Al2SbAs (P-4m2), interstitial K, an ordered alloy / r2SCAN+rVV10 with HSE06 band edges (remark: a lower state may be missing) / highest stable charge state: 1 e / lowest value of q among the stable charge states: 0.00 e
MgZn₃Se₄ (P4̄3m), Ptᵢ, ordered phase of the alloy / r2SCAN with HSE06 band edges (remark: a lower state may be missing) / highest stable charge state: 2 e / lowest value of q among the stable charge states: 0.00 e
Ga7AlAs8 (F-43m), interstitial Ta, an ordered alloy / r2SCAN with HSE06 band edges (remark: a lower state may be missing) / highest stable charge state: 2 e / lowest value of q among the stable charge states: 0.00 e
cubic perovskite SrTiO₃, Bi_Sr / r2SCAN with HSE06 band edges (remark: a further charge may be stable) / highest stable charge state: 1 e / lowest value of q among the stable charge states: 0.00 e
Zn₄SeS₃ (P4̄3m), Zr_Zn, ordered phase of the alloy / r2SCAN with HSE06 band edges / highest stable charge state: 2 e / lowest value of q among the stable charge states: 0.00 e
Mg₃CdTe₄ (P4̄3m), Si_Te, ordered phase of the alloy / r2SCAN+rVV10 with HSE06 band edges (remark: a further charge may be stable; a charge may not be stable) / highest stable charge state: 4 e
HfZrO₄ (P2₁), Pt_Hf, ordered phase of the alloy / DFT-HSE06 (remark: a charge may not be stable; the carriers may be the host's own) / highest stable charge state: 2 e
zinc-blende BP (F-43m), Rh on B's site / r2SCAN with HSE06 band edges / highest stable charge state: 2 e